DFT (r2SCAN) predicts that Ag2Al2S3Se [C2] has a formation energy from the elements of -0.9 eV atom⁻¹.
DFT (r2SCAN) predicts that Nb2NiSi2 [Immm] has a formation energy from the elements of -0.8 eV atom⁻¹.
r2SCAN-L gives TiWC [I41md] a formation energy from the elements of -0.4 eV atom⁻¹.
SCAN predicts that Au5InGe [P4/mmm] (remark: doubtful: it includes the strain energy of another functional's geometry) has a formation energy from the elements of -0.1 eV atom⁻¹.